First-principles data

compound & case & theory & remark & Co 2p3/2 core-level binding energy relative to E_F (calibrated against one experimental peak) [eV] \\
\hline
uncovered (111) face of CoSi2 with a terminal silicon–cobalt–silicon trilayer & surface Co atom (bonded to 7 Si, and to Si of the adsorbate; 0.5 Å below the adsorbate-free surface's top heavy atom) beside reacted SiH2(NHtBu)2 (split into C8H21N2Si (on Co and Si) and H (on Co and Si)), coverage 0.91 per nm² & PBEsol ΔSCF on r2SCAN+rVV10 geometries & its lab check passed, but had no case like this; its calibration, in a metal, may not carry over; other products may be lower & 778.75 \\